First-principles data

compound  symmetry  system  method  remark  result  measured
CuAlCl2Br2  Cm  +2% uniaxial strain along [010]  LDA  doubtful  reciprocal of the direction-averaged inverse hole effective mass 2.401 m₀  -
19H-SiC  -  (11-20) biaxial strain, ε = +1.5%  Tersoff (force field)  -  energy relative to the unstrained structure 7.600 meV atom⁻¹; mean in-plane normal stress in the tension-positive convention 8.099 GPa  -
orthorhombic CoNi3Si8  #65  -  PBEsol  -  D(E) averaged from about 0.4 eV below to about 0.4 eV above E_F 0.217 states/eV per atom  -
orthorhombic HfMoTi2O8  #65  -  r²SCAN  -  E_f -3.07 eV per atom  -
Sn2SSe3  P3m1  -1% biaxial strain in the (0001) plane  PBE+D3(BJ)  -  energy relative to the unstrained structure 1.927 meV atom⁻¹; mean in-plane normal stress in the tension-positive convention -1.264 GPa  -
ferroelectric LiTaO3  R3c  +2% uniaxial strain along [11-20]  vdW-DF2  -  theoretical smallest direct gap 3.675 eV  unstrained LiTaO3 (R3c): smallest direct gap 4.9 eV (298 K)
tetragonal InGa2B2P5  #119  -  PBE  -  theoretical VBM–CBM gap 0.45 eV  -
rhombohedral Li2TaSbO6  #146  -  PET-OMat-S (machine-learned potential)  -  elastic constant C44 132.4 GPa; Poisson's ratio from the Hill-averaged bulk and shear moduli 0.197; longitudinal wave speed c_L in a polycrystal 6.664 km/s; transverse acoustic velocity v_T in polycrystalline form 4.092 km/s; θ_D^el 609.5 K  -
CoTeO2F2  C2/c  -  PBE+U  -  maximum spin magnetic moment on a single atom 2.770 μB  -
Sb2SeTe2  -  2D slab, biaxial in-plane strain ε = +2.25%  PET-OMat-S (machine-learned potential)  -  lowest zone-center optical phonon frequency (negative if imaginary) 45.61 cm^-1  -
MgZnO2  Cmmm  started as Cmmm (form 1)  LDA  -  theoretical VBM–CBM gap 2.05 eV  Mg0.5Zn0.5O (alloy): band gap 4.5 eV (film, metastable solid solution)
monoclinic NaLi2Bi3S6  #12  (010) biaxial strain, ε = -1.5%  PBE  without LO-TO splitting  highest phonon wavenumber at q = 0 (without LO–TO splitting) 257 cm^-1  -
Rh2O3  R-3c  +1% biaxial strain in the (0001) plane  HSE06  -  theoretical smallest direct gap 2.623 eV  unstrained Rh2O3 (III, Pbca): band gap 1.2 eV
orthorhombic Si2GeO6  #21  -  GLLB-SC  -  conduction-band effective mass 0.60 m₀  -
rutile MoO2  #136  -3% strain applied along the [110] axis  PW91  -  D(E) averaged from about 0.2 eV below to about 0.2 eV above E_F 0.435 states/eV per atom; spin polarisation near the Fermi level 28.02 %; maximum spin magnetic moment on a single atom 1.733 μB  -
Cd4Te3Se  P-43m  -  PET-OMat-S+D3(BJ) (machine-learned potential)  -  lowest zone-center optical phonon frequency (negative if imaginary) 27.82 cm^-1  -